DFT results

Crystal & Symmetry & Case & Method & Remark & Result \\
\hline
Pb2ZrNbO6 & P4/mmm & - & AM05 & - & density of states within about 0.2 eV of the Fermi energy 0.355 states/eV per atom \\
CoNi₂Si₆ & P3̄m1, #164 & - & PBE & - & unit cell dimension a 3.812 Å; lattice parameter c 9.425 Å; theoretical density 4.827 g/cm^3; mean NN distance 2.320 Å \\
Ca₃ZnCu₂O₆ & P2/m, #10 & - & SevenNet-0 (machine-learned potential) & - & frequency of the lowest Γ-point optical mode (negative values denote imaginary frequencies) 30.59 1/cm \\
Cd₂HgS₂Se & P3m1, #156 & ε_biax = +1.6% in the (0001) plane & PBE & - & frequency of the lowest Γ-point optical mode (negative values denote imaginary frequencies) 26.48 1/cm \\
Al₅P₃As₂ & I4̄m2, #119 & - & PBE & doubtful & effective mass of electrons 0.39 m0 \\
cubic perovskite PbHfO₃ & - & pressurized to 5 GPa & PBEsol & - & unit cell dimension a 4.082 Å; theoretical density 10.59 g/cm^3; mean NN distance 2.210 Å; average of the 6 shortest interatomic distances from the Hf site 2.041 Å \\
NbMoRu2 & P4/mmm & +1.5% biaxial strain in the (100) plane & PBEsol & - & density of states within about 0.2 eV of the Fermi energy 1.130 states/eV per atom; mean in-plane stress (negative in compression) 6.388 GPa \\
Ta₄CrC₅ & R3̄m, #166 & - & SevenNet-l3i5 (machine-learned potential) & - & G_VRH 142.4 GPa; E_Hill 366.2 GPa; C11 481.9 GPa; C12 179.7 GPa; C13 208.3 GPa; C33 408.4 GPa \\
Sr3Co2S5Cl2 & I4/mmm & - & rev-vdW-DF2 & - & theoretical density 4.020 g/cm^3; mean NN distance 2.545 Å; unit cell dimension a 4.276 Å; lattice parameter c 27.64 Å; average of the 2 shortest interatomic distances from the S site 2.221 Å \\
Rb₂PtC₂ & P3̄m1, #164 & - & AM05 & - & frequency of the lowest Γ-point optical mode (negative values denote imaginary frequencies) 34.95 1/cm \\
CaMoS₂Cl & I4̄m2, #119 & - & PET-OMAD-S (machine-learned potential) & - & volume 23.4 Å3/atom \\
AuInSn₃ & Cc, #9 & uniaxial [001] strain of -1.5% & PBE & - & theoretical VBM–CBM gap 0.00 eV \\